Q: What does RPBE give for the Cu(111)/bcc Ta(110) CSL heterointerface containing Ga (one solute atom per 0.78 nm², matched at 14:10 surface cells, rotated by 10.2°, Ta strained by 3.1% and -2.7%) (remark: the same calculation in r2SCAN missed its lab check; an idealized interface, with no sites tried inside the Ta; the conductor would break within itself first)?
A: The solute-induced change in the work of separation per solute atom in the Rice-Wang model, solute on the Ta side after fracture (negative = embrittling) is 0.02 eV.

Task: estimate the HSE result for a vacancy–sulfur defect pair (V_Al–S_N) in w-AlN (in its lowest form at each charge) (remark: not checked against measurements).
Answer: Fermi level above E_V at which the stable charge state changes between -1 and -2, for a hydrostatic volume change of -1.5% 2.501 eV, Fermi level above E_V at which the stable charge state changes between -1 and -2, for a hydrostatic volume change of +1.5% 2.471 eV, Fermi level above E_V at which the stable charge state changes between -1 and -2, with -2% biaxial strain in the (001) plane 2.819 eV, Fermi level above E_V at which the stable charge state changes between -1 and -2, with +2% biaxial strain in the (001) plane 2.175 eV, ε(-1/-2) − E_VBM for the lowest-energy orientation under [100] uniaxial stress at -1% strain 2.572 eV and ε(-1/-2) − E_VBM for the lowest-energy orientation under [100] uniaxial stress at +1% strain 2.426 eV

Q: What does r2SCAN+rVV10 give for monoclinic (P21/c) ZrO2 with Si on 3.12% of the cation sites and Ce on 3.12% of the cation sites (stress-free, one quasi-random Zr30SiCeO64 cell)?
A: The mean static k value at fixed strain is 19.5, the minimum principal value of the static relative permittivity tensor at fixed strain is 16.6, the intermediate principal value of the clamped static dielectric tensor is 20.0 and the largest eigenvalue of the static dielectric tensor at fixed strain is 22.0.

Task: estimate the r2SCAN+rVV10 result for one Ne atom in non-crystalline La2Si2O7 (remark: not checked against measurements; a learned potential made the glass; in some cells the energy may include a settling of the glass, or the top is approximate, as no saddle converged, or the gas only turns or shifts at the saddle).
Answer: permeation energy barrier ΔE_perm (top of the easiest pathway through the glass, with the free gas as zero), median value for 5 cells 1.37 eV and activation energy for permeation with ZPE correction (peak of the most favourable route through the glass, measured from the free gas, median across 5 cells) 1.40 eV

Task: estimate the transition-state theory on PBEsol with r2SCAN+rVV10's prefactor result for Ag adatom at a close-packed Ir(100) step (remark: the same calculation in r2SCAN+rVV10 missed its lab check on barriers).
Answer: step-edge diffusion hop rate per path along the lower side of the step at 25 °C 2e+06 s⁻¹, step-edge diffusion hop rate per path along the lower side of the step at 100 °C 3.4e+07 s⁻¹, step-edge diffusion hop rate per path along the lower side of the step at 250 °C 8.8e+08 s⁻¹ and step-edge diffusion hop rate per path along the lower side of the step at 400 °C 5.4e+09 s⁻¹

Task: estimate the ωB97X-D3(BJ) result for the gas-phase abstraction Cu(P(CH3)3)(acac) + NH2 → Cu(CH3C(O)CHC(CH2)O)(P(CH3)3) + NH3 (acac: acetylacetonate).
Answer: Cu Hirshfeld charge (first product) 0.28 e, r_N–H (new bond in product 2) 1.01 Å, Mayer bond order of the new N-H bond in the second product 1.00 and N Hirshfeld charge (product 2) -0.33 e

Task: estimate the r2SCAN+rVV10 result for the band of the bend of OH bonded to Zr (mixed with the torsion of OH bonded to Si; one mode per cell) at the reacting site after the step Zr-O-H* + HfCl4 → Zr-O-HfCl3* + HCl (earlier: ZrCl4 binds at O-H and loses Cl as HCl, then H2O replaces the grafted group's Cl with OH, releasing HCl (three times)) on low-cristobalite SiO2(101) (single-silanol coverage: 4.9 nm⁻²) (1.6 nm² cell) (remark: such values missed their lab check in r2SCAN+rVV10; the product may have lower forms).
Answer: harmonic frequency 466 1/cm and harmonic frequency with H replaced by D 363 1/cm

Q: What does PBEsol ΔSCF on HSE06+D3(BJ) geometries give for an O atom (bonded to 1 H at 0.97 Å and 2 Al at 1.78 to 2.04 Å; 0.0 Å from the defect's centre; 1.7 Å into the amorphous Al2O3 from the interface) at an O dangling bond (backed by one Al) (charge -1; 1.7 Å into the amorphous Al2O3 from the interface) in a stack of amorphous Al2O3 on monolayer WSe2 (remark: atoms' shifts narrowly missed their lab check; one small model of the interface; includes a wider rearrangement of the stack; a bond of the stack has broken; the defect has rebonded away from its first site)?
A: The O 1s binding energy shift with respect to the same atom without the defect is 0.32 eV, the initial-state term of ΔE_B(O 1s) relative to the same atom in the defect-free model is 0.01 eV and the O 1s ΔBE, final-state part (with defect minus without, same atom) is 0.31 eV.

Task: estimate the RPBE result for a single Co adatom on two layers of pseudomorphic Ru on Pt(111) (remark: not checked against measurements; the added element's arrangement is assumed).
Answer: adatom migration barrier for hopping in the most favorable direction 0.296 eV

Q: What does r2SCAN+rVV10 give for the band of the skeletal bend at Mo bonded to Cl and four O (mixed with the skeletal bend at Hf bonded to seven O; one mode per cell) at the reacting site before the step O-H* + O-MoO2Cl* → (O)2MoO2* + HCl (earlier: MoO2Cl2 binds at O-H and loses Cl as HCl) on hydroxylated m-HfO2(-111) surface (OH coverage: 2.3 nm⁻² terminal, 2.3 nm⁻² bridging) (1.3 nm² cell) (remark: not checked against measurements; other bonds also changed, which the equation doesn't show; less sure, as it couples to atoms that were held)?
A: The integrated IR absorption intensity per cell, polarised along the surface normal is 0.0 km/mol.

Q: What does RPBE give for Co (No. 194) (in biaxial tension in (0001), equal strains in the plane, free along its normal) (remark: not checked against measurements)?
A: The first-peak true stress of the perfect crystal in biaxial tension is 21.8 GPa and the in-plane equibiaxial strain ΔL/L_0 at the stress peak is 12 %.

Q: What does PBEsol on HSE06 geometries give for an antimony substitutional on lanthanum in hexagonal La2O3 (No. 164) (charge +1, spin 1/2, about C3v symmetry, nucleus: O with 4 La at 2.35 to 2.48 Å, 3.99 Å from the atom with the most spin) (remark: this charge is never the stable one)?
A: The a_iso(¹⁷O) is -1.28 MHz, the ¹⁷O dipolar hyperfine coupling T (A∥ = a_iso + 2T) is -1.07 MHz, the electric quadrupole interaction constant eQV_zz/h of O-17 is -0.57 MHz and the spin-up minus spin-down electron count in the atom's Voronoi cell is 0.011 electrons.

Q: What does r²SCAN give for Mg on Al's site next to interstitial H in rhombohedral LaAlO3 (R-3c) (charge -2, C1 symmetry, local vibrational mode: the 3rd highest of 3) (remark: may depend on the cell's size and k-points)?
A: The fractional contribution of the defect's hydrogen atom to the kinetic energy of the mode is 0.92, the fraction of the mode's kinetic energy on an O atom 2.04 Å from the defect's H (larger fraction of 2 such atoms) is 0.04, the mode kinetic energy fraction on O at 2.04 Å from the defect H atom (lower value of 2 such neighbors) is 0.02 and the vibration angle of the defect's H atom with respect to the c-axis is 35 deg.

Q: What does r²SCAN give for an O atom (bonded to 4 In; 2.75 Å from the defect) at an O vacancy holding two H (charge 0; as two H on metals; the missing O was bonded to 4 In; nearest metals In at 2.1 Å, In at 2.2 Å, In at 2.4 Å, In at 2.9 Å and In at 3.9 Å) in amorphous In2O3 (a-In2O3) (remark: such values missed their lab check; a learned potential made the glass)?
A: The ¹⁷O NMR quadrupolar coupling parameter C_Q is 4.45 MHz and the η_Q is 0.44.

Q: What does r²SCAN give for Pb-doped 4H-SiC (P6₃mc, 1.56% of C sites substituted, 7.6×10²⁰ cm⁻³) (periodic array of neutral dopants, site beside 4 Si (hexagonal), at the undoped r2SCAN lattice, site symmetry 3m, no spin-orbit coupling) (remark: not checked against measurements; another form is close in energy, and other methods may prefer it)?
A: The energy shift upon doping of the lowest component of the split valence band maximum is -0.136 eV, the weight of the lowest split VBM level in the spectral function is 82 %, the change in energy with doping of the next-to-lowest level arising from valence band edge splitting is 1.130 eV and the spectral weight (SW) of the second lowest of the levels split from the top of the valence band is 13 %.

Task: estimate the HSE06 on r2SCAN+rVV10 geometries result for layered hexagonal (held flat) Zn0.67Mg0.33O with Se on 8.33% of the anion sites (stress-free, one quasi-random Zn32Mg16O44Se4 cell) (remark: not checked against measurements).
Answer: VBM relative to wurtzite, aligned at the anions 0.15 eV and ΔCBM vs. wurtzite, anion alignment 0.07 eV

Task: estimate the r²SCAN result for InGaZnO4 (R3m) with Re on 11.1% of the Zn sites (1.4×10²¹ cm⁻³) (crystal with Ga and Zn in separate layers, periodic array of neutral dopants, at the undoped r2SCAN lattice, site symmetry 1, no spin-orbit coupling) (remark: not checked against measurements; another form is close in energy, and other methods may prefer it; one dopant per cell can't show mixed charge states).
Answer: ratio of free-electron concentration to dopant concentration 1

Q: What does rev-vdW-DF2 give for an ordered monolayer of the carboxylic acid C7HF5O2 (R-COOH → RCOO* + H*, R = pentafluorophenyl, H* on a surface anion) on uncovered (10-10) surface of hexagonal wurtzite-type ZnO (remark: not checked against measurements; a small difference, which magnifies errors)?
A: The differential reaction energy per molecule from 2.39 to 2.98 molecules/nm² (negative = favorable) is -2.8 eV and the differential reaction energy per molecule from 2.98 to 3.98 molecules/nm² (negative = favorable) is -1.9 eV.

Task: estimate the G0W0@ωB97X-D3(BJ)//ωB97X-D3(BJ) result for gaseous Co(vtms)(CO)2(NO) (name: dicarbonyl(nitrosyl)(vinyltrimethylsilane)cobalt) (remark: not checked against measurements; spin-contaminated).
Answer: binding energy of occupied level 19, counted from the highest, with levels of like energy grouped 14.4 eV, binding energy of occupied level 20, counted from the highest, with levels of like energy grouped 14.7 eV, binding energy of occupied level 21, counted from the highest, with levels of like energy grouped 14.7 eV, binding energy of occupied level 22, counted from the highest, with levels of like energy grouped 14.9 eV, binding energy of occupied level 23, counted from the highest, with levels of like energy grouped 15.0 eV and binding energy of occupied level 24, counted from the highest, with levels of like energy grouped 15.3 eV

Task: estimate the r2SCAN+rVV10//rev-vdW-DF2 result for CH3C(CH)NC(CH2)NC(CH2)CH3* → CH3C(CH)NC(CH2)NC(CH2)CH2* + H* on Al/Cu-terminated η2-CuAl(001) (axes b < c < a) (remark: not checked against measurements).
Answer: ΔE_rxn (species adsorbed separately) 0.61 eV

Task: estimate the r²SCAN result for an O vacancy holding one H (charge 0; with one electron trapped on metals) in amorphous multicomponent oxide with In, Ga and Zn cations in a mole ratio of 4:2:3 (remark: not checked against measurements; a learned potential made the glass; such forms are almost never the stable ones; most sites may ionize in a larger cell; some sites have a separate and much higher structure than the next lower charge's).
Answer: square root of the second central moment of the full In, Ga and H EPR hyperfine pattern (mean over 12 sites) 298.1 mT, σ of the entire EPR pattern (In, Ga and H hfs), min of 12 sites 42.1 mT, maximum standard deviation of the full EPR spectrum due to In, Ga and H hyperfine coupling among 12 sites 680.9 mT and 1σ spread over 12 sites in the rms width of the full EPR spectrum due to In, Ga and H hyperfine splittings 200.0 mT

Task: estimate the PBEsol ΔSCF on r2SCAN+rVV10 geometries result for an F atom (bonded to 3 Ta of the surface; one of 2 alike) of reacted WF6 (split into F4W (on Ta) and 2 × F (on Ta)) on pristine tantalum (110) substrate (coverage 0.81 per nm²) (remark: its lab check passed, but had no case like this; other products may be lower).
Answer: F 1s core-level binding energy relative to E_F (calibrated against one experimental peak) 685.48 eV

Task: estimate the PBEsol ΔSCF on r2SCAN+rVV10 geometries result for a C atom (in C4H10AlO; bonded to H, O and 2 C) of the adsorbed product of the step Ge-H* + AlMe2(OiPr) → Ge-AlMe(OiPr)* + CH4 on dimerized Ge(100) (2×1) with a monolayer of H, one on each dimer atom (coverage 0.78 per nm²) (remark: not checked against measurements; the product may have lower forms).
Answer: chemical shift of the C 1s binding energy against C with H, O and 2 C neighbours in a free dimethylaluminium isopropoxide (DMAI) molecule -1.09 eV

Q: What does optB88-vdW//rev-vdW-DF2 give for Ru(acac)2(CO)2* → Ru(acac)(CO)2* + acac* on Ru(10-15) with 8.9 H nm⁻² preadsorbed (1.69 nm² cell, acac: acetylacetonate) (remark: the same calculation in rev-vdW-DF2 missed its lab check on clean surfaces' barriers; the barrier may be too high, as the path starts above the reactants' lowest state; DFT didn't follow the whole path)?
A: The reaction barrier measured from the adsorbed reactant is 0.67 eV.

Task: estimate the GGA-PBEsol result for 2D α-In2Se3-like AlGaSeTe2 with the bottom-to-top atomic sequence Te-Al-Se-Ga-Te (the polar form is the one with its fourfold metal below, in a form that is polar, but stacked as AbBaC, on the polar form's lattice) (remark: not checked against measurements; the gap closes away from the polar form, so it's sensitive to the k-mesh; the polar form is unstable).
Answer: total energy referenced to the polar state 12.79 meV per 5-atom cell

Q: What does LAK on r2SCAN geometries give for a Ga atom (bonded to 6 O; 3.90 Å from the defect) at an O vacancy with one H 2.6 Å away (charge -1; as H on metal; the missing O was bonded to 1 In, 1 Ga and 1 Zn; the metals nearest to the vacant site are In at 1.5 Å, Ga at 1.6 Å, Ga at 2.6 Å, Ga at 3.5 Å and Ga at 3.6 Å) in amorphous InGaZnO4 (a-InGaZnO4) (remark: such values missed their lab check; a learned potential made the glass; the structure isn't a minimum in HSE06; metals trap two of the electrons, and in HSE06 such forms are almost never as stable as charge +1)?
A: The ⁷¹Ga quadrupole coupling C_Q (eQV_zz/h) is 12.0 MHz.

Q: What does HISS give for a Ga vacancy with added H near the interface of Al2O3 on As-terminated In0.5Ga0.5As(001) (5.4 Å into the In0.5Ga0.5As from interface 1, the upper As-terminated (001) face of In0.5Ga0.5As against Al2O3) (remark: one site in one model; not checked against measurements)?
A: The detachment energy of hydrogen as a free atom, with the charge state staying at -1 is 2.92 eV, the detachment energy of hydrogen as a free atom, with the charge state staying at -2 is 3.16 eV and the H removal energy referenced to the free atom at E_F = E_v + E_g of In0.5Ga0.5As (positive if bound) is 3.06 eV.

Task: estimate the HSE06 on r2SCAN geometries result for a Ga atom (bonded to 4 O at 1.81 to 1.90 Å) in amorphous Ga-Zn mixed oxide with a molar Ga-to-Zn ratio of 1:2 (defect-free, quenched sample 4) (remark: such values missed their lab check; a learned potential made the glass).
Answer: ⁷¹Ga quadrupole coupling C_Q (eQV_zz/h) 20.1 MHz

Task: estimate the PBEsol ΔSCF on HSE06 geometries result for an N atom (bonded to 3 Si at 1.70 to 1.72 Å; 4.7 Å from the defect's centre; 3.7 Å into the amorphous Si4O5N2 from the other interface) at interstitial H (charge -1; 4.2 Å into the amorphous Si4O5N2 from the interface) in a stack of Si4O5N2-covered Si(001) (remark: atoms' shifts narrowly missed their lab check; one small model of the interface).
Answer: core-level shift (CLS) of N 1s from its mean binding energy inside the pristine (defect-free) amorphous Si4O5N2 -0.27 eV, initial-state contribution to the N 1s core-level shift relative to the mean line position inside defect-free amorphous Si4O5N2 -0.45 eV and screening contribution to the N 1s binding-energy shift with respect to the average inside the a-Si4O5N2 without the defect 0.18 eV

Q: What does r²SCAN give for manganese at an interstitial site in zinc blende ZnSe (No. 216) (remark: a lower state may be missing)?
A: The no. of unpaired e⁻ (charge +2) is 5, the no. of unpaired e⁻ (charge +1) is 4, the μ_Mn in the PAW sphere at defect charge state q = +2 is 4.24 Bohr magnetons and the μ_Mn in the PAW sphere at defect charge state q = +1 is 3.79 Bohr magnetons.

Task: estimate the r2SCAN+rVV10 result for an SnS-type monolayer of PbGeSSe (Ge and S above, Pb and Se below) (uniform polarization reversal at fixed lattice, at the transition state) (remark: not checked against measurements).
Answer: Pb–S interatomic distance around Pb with 5 nearest neighbours 2.62 Å, shortest Pb–Se bond length for 5-coordinate Pb 2.98 Å, maximum Pb-Se distance for Pb with 5 neighbors 3.08 Å, Ge–Se interatomic distance around Ge with 5 nearest neighbours 2.48 Å, shortest Ge–S bond length for 5-coordinate Ge 2.66 Å and maximum Ge-S distance for Ge with 5 neighbors 3.45 Å

Task: estimate the harmonic transition-state theory on rev-vdW-DF2 result for the decomposition of adsorbed Mo(NH3)I2 to adsorbed MoI2 and NH3 over the Mo/N-terminated (001) surface of β-Mo2N (remark: this method missed its lab check on barriers; the barrier may be far too high, as the path may not begin at the reactant's lowest pose).
Answer: log10 of the forward rate coefficient in s⁻¹ at 200 °C 6.5, log10 of the forward rate coefficient in s⁻¹ at 300 °C 7.7 and log10 of the forward rate coefficient in s⁻¹ at 400 °C 8.6